Simulation summary

Au2IrHo6 (P-62m)
functional: r2SCAN meta-GGA
remark: 4f moments left out
net moment: 0.00 μB per atom

Pb4CaTe5 (R-3m)
functional: r2SCAN+rVV10
net moment: 0.00 μB per atom

NiPS3 (nickel phosphorus trisulfide) (C2/m)
functional: r2SCAN+rVV10
net moment: 0.00 μB per atom

(C2H2NCl3)(Cl2) (P-1)
functional: r2SCAN+D4
net moment: 0.00 μB per atom

CoMnO4H (Pm)
functional: r2SCAN+rVV10
net moment: 0.00 μB per atom

Ni2YB2 (I4/mmm)
functional: r2SCAN meta-GGA
net moment: 0.14 μB per atom

SrRaAt4 (Pm)
functional: r2SCAN meta-GGA
net moment: 0.00 μB per atom

PO2 (C2)
functional: DFT (PBE)
net moment: 0.00 μB per atom

SnY2ICl (P2/m)
functional: r2SCAN meta-GGA
net moment: 0.00 μB per atom

SnCu2Cs2S4 (C222)
functional: HSEsol
net moment: 0.00 μB per atom

Ca3IrO6 (P21/c)
functional: r2SCAN meta-GGA
net moment: 0.00 μB per atom

rhombohedral sodium niobate (R3c)
functional: HSE06 hybrid DFT
net moment: 0.00 μB per atom